DFT results

Task: estimate the rev-vdW-DF2 + harmonic transition-state theory result for inward diffusion of B at the Al-terminated NiAl(100) surface (1.5 B atoms/nm², from its most stable site on the surface to that up to 2.15 Å deep) (remark: not checked against measurements; the saddle leads to a state with a displaced host atom).
Answer: log10 of the rate constant in s⁻¹ (200 °C) -9.9, log10 of the rate constant in s⁻¹ (300 °C) -5.9 and log10 of the rate constant in s⁻¹ (400 °C) -3.1